Calculated properties

Calculations on half-Heusler TiIrAs [F-43m] with HSE06 yield a lattice constant a of 5.877 Å, a density of 10.31 g/cm³, a mean distance to the nearest neighbour of 2.545 Å, a shortest distance from Ir to its first shell of neighbours of 2.545 Å and a longest distance from Ir to its first shell of neighbours of 2.545 Å.

With PBEsol, we obtain for MgCdPb2P4 [I-4] a bulk modulus of 55 GPa.

With r2SCAN, we obtain for tetragonal Ta₇Pt [I4/mmm] a density of states within about 0.2 eV of the Fermi level of 0.674 states/eV per atom.

With PBEsol, we obtain for monoclinic CuCdGaS₃ [Cm] ((001) biaxial strain, ε = +1.5%) (remark: without LO-TO splitting) a highest zone-center phonon of 363 cm-1.